First-principles data

BMe3 adsorbed on bare Rh(111), non-dissociative adsorption, θ = 1.01 nm⁻² by rev-vdW-DF2 => shortest adsorbate–surface H–Rh distance 1.85 Å